First-principles data

r²SCAN gives Al4Rh5Ta [P4/mmm] an interband imaginary permittivity ε″ at 0.5 eV of 35, an interband imaginary permittivity ε″ at 0.75 eV of 22, an interband imaginary permittivity ε″ at 1 eV of 25, an interband imaginary permittivity ε″ at 1.25 eV of 29, an interband imaginary permittivity ε″ at 1.5 eV of 29 and an interband imaginary permittivity ε″ at 2 eV of 16.
r²SCAN gives InAuNiSc [F-43m] an interband imaginary permittivity ε″ at 0.5 eV of 75, an interband imaginary permittivity ε″ at 0.75 eV of 31, an interband imaginary permittivity ε″ at 1 eV of 32, an interband imaginary permittivity ε″ at 1.25 eV of 18, an interband imaginary permittivity ε″ at 1.5 eV of 14 and an interband imaginary permittivity ε″ at 2 eV of 10.
r²SCAN+rVV10 predicts that Bi3Pt2Te [P-3m1] has an interband imaginary permittivity ε″ at 0.5 eV of 115, an interband imaginary permittivity ε″ at 0.75 eV of 58, an interband imaginary permittivity ε″ at 1 eV of 42, an interband imaginary permittivity ε″ at 1.25 eV of 29, an interband imaginary permittivity ε″ at 1.5 eV of 24 and an interband imaginary permittivity ε″ at 2 eV of 20.
r²SCAN gives ZnPdRhTi [F-43m] an interband imaginary permittivity ε″ at 3 eV of 21 and an interband imaginary permittivity ε″ at 5 eV of 8.0.
r²SCAN gives Pd6Ag2Ge [P-62m] an interband imaginary permittivity ε″ at 3 eV of 10 and an interband imaginary permittivity ε″ at 5 eV of 5.0.
r²SCAN gives V2Ni6Ir [C2/m] an interband imaginary permittivity ε″ at 0.5 eV of 90, an interband imaginary permittivity ε″ at 0.75 eV of 73, an interband imaginary permittivity ε″ at 1 eV of 55, an interband imaginary permittivity ε″ at 1.25 eV of 54, an interband imaginary permittivity ε″ at 1.5 eV of 58 and an interband imaginary permittivity ε″ at 2 eV of 44.
r²SCAN gives ZnCuPtHf [F-43m] an interband imaginary permittivity ε″ at 3 eV of 14 and an interband imaginary permittivity ε″ at 5 eV of 11.
r²SCAN gives Zn7AuCa2 [P-4m2] an interband imaginary permittivity ε″ at 0.5 eV of 121, an interband imaginary permittivity ε″ at 0.75 eV of 56, an interband imaginary permittivity ε″ at 1 eV of 27, an interband imaginary permittivity ε″ at 1.25 eV of 19, an interband imaginary permittivity ε″ at 1.5 eV of 19 and an interband imaginary permittivity ε″ at 2 eV of 9.1.
r²SCAN predicts that Y4RuCu2Zn [R-3m] has an interband imaginary permittivity ε″ at 3 eV of 8.8 and an interband imaginary permittivity ε″ at 5 eV of 7.8.
r²SCAN predicts that V2GaSn2 [Cmce] has an interband imaginary permittivity ε″ at 0.5 eV of 51, an interband imaginary permittivity ε″ at 0.75 eV of 39, an interband imaginary permittivity ε″ at 1 eV of 34, an interband imaginary permittivity ε″ at 1.25 eV of 28, an interband imaginary permittivity ε″ at 1.5 eV of 27 and an interband imaginary permittivity ε″ at 2 eV of 26.
r²SCAN gives Ba3CaZn3 [Cmcm] an interband imaginary permittivity ε″ at 0.5 eV of 75, an interband imaginary permittivity ε″ at 0.75 eV of 49, an interband imaginary permittivity ε″ at 1 eV of 33, an interband imaginary permittivity ε″ at 1.25 eV of 24, an interband imaginary permittivity ε″ at 1.5 eV of 18 and an interband imaginary permittivity ε″ at 2 eV of 8.8.
r²SCAN predicts that NiLaP [P63/mmc] has an interband imaginary permittivity ε″ at 0.5 eV of 13, an interband imaginary permittivity ε″ at 0.75 eV of 14, an interband imaginary permittivity ε″ at 1 eV of 21, an interband imaginary permittivity ε″ at 1.25 eV of 23, an interband imaginary permittivity ε″ at 1.5 eV of 17 and an interband imaginary permittivity ε″ at 2 eV of 14.